{"compound": "Ba₄Bi₃KSr₃Te₃", "space_group": "R3, #146", "system": "(4-3-11)-oriented surface", "method": "r2SCAN+rVV10", "surface energy [J/m2]": 0.6}